DFT results

[rev-vdW-DF2] cyclo-C(C)CCCHCHCH adsorbed on Ru(10-15): shortest interfacial C–Ru bond, adsorbate C to surface Ru = 2.01 Å, longest intra-adsorbate C-C bond length = 1.46 Å